Simulation summary

[HSE06 on r²SCAN geometries] InGaZnO4 in the amorphous phase, Zn atom (bonded to 4 O; 3.53 Å from the defect) at interstitial H (charge -1; as H on metal; nearest metals Zn at 1.6 Å, Ga at 1.7 Å, Zn at 3.0 Å, Zn at 3.2 Å and Ga at 3.3 Å) (remark: such values missed their lab check; a learned potential made the glass; usually not the lowest form at this charge): C_Q (e²qQ/h) of ⁶⁷Zn = 34.9 MHz